First-principles data

At the r²SCAN level, NaKGeO3 [No. 33] shows a largest longitudinal e of 1.04 C/m², a largest longitudinal d of 17.3 pC/N, a largest shear d of 19.2 pC/N, a size of hydrostatic d of 8.9 pC/N, a largest longitudinal g of 170 mV m/N and a largest thickness coupling k2 of 14.9 %. At the r²SCAN+rVV10 and r²SCAN level, TeSe2 [No. 5] (remark: signs depend on the cell's orientation) shows a piezoelectric stress coefficient (e14) of 0.02 C/m², a piezoelectric stress coefficient (e16) of 0.52 C/m², a piezoelectric stress coefficient (e21) of 0.42 C/m², a piezoelectric stress coefficient (e22) of -1.63 C/m², a piezoelectric stress coefficient (e23) of -0.37 C/m² and a piezoelectric stress coefficient (e25) of 0.34 C/m². According to HSE06 + SOC, holes in Mg3Se2S [Immm] has a Seebeck coefficient at 300 K (doping 1e+18 per cm³) of 549 μV/K, a Seebeck coefficient at 300 K (doping 1e+19 per cm³) of 355 μV/K, a Seebeck coefficient at 300 K (doping 1e+20 per cm³) of 181 μV/K and a Seebeck coefficient at 300 K (doping 1e+21 per cm³) of 57 μV/K. At the HSE06 level, TaRuSb [F-43m] shows an electronic permittivity of 16.2, a refractive index of 4.03, a birefringence of 0.000, a reflectance below the gap of 0.363 and an electronic polarisability of 11.6 Å³ per formula unit. At the r²SCAN+U and HSE06 level, K3CrF6 [Fm-3m] (remark: has imaginary modes) shows an electronic permittivity of 1.99, a refractive index of 1.41, a birefringence of 0.000, a reflectance below the gap of 0.029, an electronic polarisability of 9.84 Å³ per formula unit and a highest polar longitudinal frequency of 615 cm-1. According to r²SCAN+rVV10, HfMnSe4 [No. 10] (at 600 K) has a lattice thermal conductivity (a) of 2.5 W/(m K), a lattice thermal conductivity (b) of 4.2 W/(m K) and a lattice thermal conductivity (c) of 0.58 W/(m K). According to r²SCAN + SOC, hole-type charge carriers in MgCu2O4 [No. 88] (remark: The undoped crystal's own electrons and holes change the coefficient by 10 μV/K or more up to 10¹⁸ per cm³ at 600 K and up to 10¹⁹ at 900 K, and the second set's often at heavier doping and lower temperature too. Those values, of which some even have their sign reversed, hang on the gap, and on giving electrons and holes the same relaxation time. r2SCAN usually makes a gap too narrow; The holes are so heavy that they may hop rather than move in bands, which the calculation assumes) has a highest power factor over relaxation time (300 K) of 19 ×10¹⁰ W/(m K² s), a highest power factor over relaxation time (600 K) of 19 ×10¹⁰ W/(m K² s) and a highest power factor over relaxation time (900 K) of 19 ×10¹⁰ W/(m K² s). At the r²SCAN level, Al2Ge2O7 [No. 15] shows a highest mode slope of 4.0 cm-1/GPa, a highest mode Gruneisen parameter of 0.47 and a bulk modulus of 116 GPa. According to r²SCAN, Pt3Ta2S8 [No. 55] has a rms displacement along one axis at 0 K (Pt) of 0.031 Å, a rms displacement along one axis at 0 K (Ta) of 0.030 Å and a rms displacement along one axis at 0 K (S) of 0.046 Å. At the r²SCAN level, SrRhRuO6 [P312] (at 600 K) shows a frequency below which heat is carried (50%) of 68 cm-1 and a frequency below which heat is carried (90%) of 266 cm-1. According to r²SCAN + SOC, conduction-band electrons in HgCu2SiSe2S2 [No. 42] (remark: The undoped crystal's own electrons and holes change the coefficient by 10 μV/K or more up to 10¹⁸ per cm³ at 600 K and up to 10¹⁹ at 900 K, and the second set's often at heavier doping and lower temperature too. Those values hang on the gap, and on giving electrons and holes the same relaxation time. r2SCAN usually makes a gap too narrow. HSE06 gives these bands a gap of 1.30 eV) has a Seebeck coefficient at 600 K (doping 1e+18 per cm³) of -360 μV/K, a Seebeck coefficient at 600 K (doping 1e+19 per cm³) of -197 μV/K and a Seebeck coefficient at 600 K (doping 1e+20 per cm³) of -110 μV/K. At the r²SCAN level, Mg3Ru2 [P4132] shows a plasma energy of 2.1 eV, a root mean square Fermi speed of 0.27 ×10⁶ m/s, a states of both spins at Fermi level of 0.39 per eV per atom, an electron phonon coupling lambda of 0.26, a transport electron phonon coupling of 0.26 and a phonon energy below which half of the transport coupling lies of 20 meV. According to r²SCAN + SOC, Cd2SrP2 [No. 164] has a undoped conductivity over relaxation time (a, 600 K) of 4.8e-05 ×10¹⁸ per Ω m s, a undoped conductivity over relaxation time (a, 900 K) of 0.0053 ×10¹⁸ per Ω m s, a undoped conductivity over relaxation time (c, 600 K) of 1.4e-05 ×10¹⁸ per Ω m s and a undoped conductivity over relaxation time (c, 900 K) of 0.0017 ×10¹⁸ per Ω m s. According to r²SCAN + SOC, hole-type charge carriers in β-MoO3 [No. 14] has a Seebeck coefficient at 600 K (doping 1e+18 per cm³) of 818 μV/K, a Seebeck coefficient at 600 K (doping 1e+19 per cm³) of 619 μV/K, a Seebeck coefficient at 600 K (doping 1e+20 per cm³) of 421 μV/K and a Seebeck coefficient at 600 K (doping 1e+21 per cm³) of 222 μV/K. According to r²SCAN, Zn2LiRbO3 [No. 136] has a rms displacement at 298 K (Rb, c) of 0.117 Å, a rms displacement at 298 K (Rb, perpendicular to c) of 0.111 Å, a rms displacement at 298 K (Li, c) of 0.094 Å, a rms displacement at 298 K (Li, perpendicular to c) of 0.104 Å, a rms displacement at 298 K (Zn, c) of 0.081 Å and a rms displacement at 298 K (Zn, perpendicular to c) of 0.087 Å. At the HSE06 + SOC level, Sb2Se3 [C2/m] shows a undoped Seebeck coefficient with scattering by density of states (600 K) of -513 μV/K and a undoped Seebeck coefficient with scattering by density of states (900 K) of -370 μV/K. According to r²SCAN+rVV10, Sc2S3 [No. 164] has a mean on site force constant (Sc) of 148 N/m and a mean on site force constant (S) of 124 N/m. According to r²SCAN, Zr2CaTeO8 [No. 65] (at 600 K) has a frequency below which heat is carried in 100 nm grains (50%) of 95 cm-1 and a frequency below which heat is carried in 100 nm grains (90%) of 344 cm-1. At the r²SCAN level, ZnBeGe2As4 [No. 82] shows an isochoric specific heat at 298 K of 0.344 J/(g K). According to r²SCAN, Mg2Zn3SeS4 [I-4m2] (at 600 K) has a lattice thermal conductivity within one 100 nm grain (a) of 4.6 W/(m K), a lattice thermal conductivity within one 100 nm grain (b) of 4.6 W/(m K) and a lattice thermal conductivity within one 100 nm grain (c) of 2.1 W/(m K). At the r²SCAN and r²SCAN+rVV10 level, AgTaO(SeO3)2 [Cmcm] shows a highest polar longitudinal frequency of 883 cm-1. At the r²SCAN level, YIn(AsO4)2 [I-4m2] (at 600 K) shows a lattice thermal conductivity (a) of 2.7 W/(m K), a lattice thermal conductivity (b) of 2.7 W/(m K) and a lattice thermal conductivity (c) of 3.5 W/(m K). According to r²SCAN+rVV10, AgLaCaTe3 [No. 11] has a vibrational free energy (50 K) of 18 meV/atom, a vibrational free energy (100 K) of 11 meV/atom, a vibrational free energy (200 K) of -18 meV/atom, a vibrational free energy (298 K) of -58 meV/atom, a vibrational free energy (600 K) of -227 meV/atom and a vibrational free energy (1000 K) of -511 meV/atom. According to r²SCAN + SOC, Nb2CaO4 [No. 57] has a undoped conductivity over relaxation time (a, 900 K) of 0.00068 ×10¹⁸ per Ω m s, a undoped conductivity over relaxation time (b, 900 K) of 0.00060 ×10¹⁸ per Ω m s and a undoped conductivity over relaxation time (c, 900 K) of 0.00069 ×10¹⁸ per Ω m s. According to HSE06 + SOC, holes in K2Se3 [Cmc21] has a Seebeck coefficient at 900 K (doping 1e+18 per cm³) of 752 μV/K, a Seebeck coefficient at 900 K (doping 1e+19 per cm³) of 564 μV/K, a Seebeck coefficient at 900 K (doping 1e+20 per cm³) of 366 μV/K and a Seebeck coefficient at 900 K (doping 1e+21 per cm³) of 172 μV/K. According to r²SCAN, RhCrAlO6 [No. 102] has a volume of 9.6 Å³ per atom. At the r²SCAN+U level, MnB2O4 [No. 15] (at 300 K) shows a lattice thermal conductivity within one 100 nm grain (a) of 5.1 W/(m K), a lattice thermal conductivity within one 100 nm grain (b) of 8.0 W/(m K) and a lattice thermal conductivity within one 100 nm grain (c) of 11 W/(m K). At the r²SCAN level, TiCaO3 [No. 14] (at 600 K) shows a lattice thermal conductivity (a) of 2.7 W/(m K), a lattice thermal conductivity (b) of 2.8 W/(m K) and a lattice thermal conductivity (c) of 2.4 W/(m K). At the r²SCAN level, BeZnSe2 [No. 31] (remark: signs depend on the cell's orientation) shows a piezoelectric stress coefficient (e15) of 0.14 C/m², a piezoelectric stress coefficient (e24) of -0.06 C/m², a piezoelectric stress coefficient (e31) of 0.08 C/m², a piezoelectric stress coefficient (e32) of -0.12 C/m² and a piezoelectric stress coefficient (e33) of -0.01 C/m². At the r²SCAN level, GaInSr2O5 [No. 36] (at 600 K) shows a cubic forces at classical thermal displacements percent of harmonic of 25, a four phonon percent of heat carrying phonons scattering of 14 and a tunnelling percent of conductivity of 21. According to r²SCAN, Rh2CaB2 [No. 70] (at 600 K) (remark: metallic, and in good metals electrons carry most of the heat; by r2SCAN, their part is 19 W/(m K) at 300 K; the lattice part leaves out scattering by electrons, so may be too high) has a lattice thermal conductivity of 6.6 W/(m K), an isotopically pure lattice thermal conductivity of 6.7 W/(m K), a lattice thermal conductivity in 100 nm grains of 4.9 W/(m K), a lattice thermal diffusivity of 2.4 mm²/s, an isochoric heat capacity of 2.71 MJ/(m³ K) and a heat capacity weighted anharmonic linewidth percent of frequency of 2.5. According to r²SCAN + SOC, conduction-band electrons in V3AgO8 [No. 11] (remark: The undoped crystal's own electrons and holes change the coefficient by 10 μV/K or more up to 10¹⁸ per cm³ at 600 K and up to 10¹⁹ at 900 K, and the second set's often at heavier doping and lower temperature too. Those values hang on the gap, and on giving electrons and holes the same relaxation time. r2SCAN usually makes a gap too narrow. HSE06 gives these bands a gap of 2.04 eV) has a Seebeck coefficient at 900 K (doping 1e+18 per cm³) of -439 μV/K, a Seebeck coefficient at 900 K (doping 1e+19 per cm³) of -495 μV/K, a Seebeck coefficient at 900 K (doping 1e+20 per cm³) of -368 μV/K and a Seebeck coefficient at 900 K (doping 1e+21 per cm³) of -167 μV/K.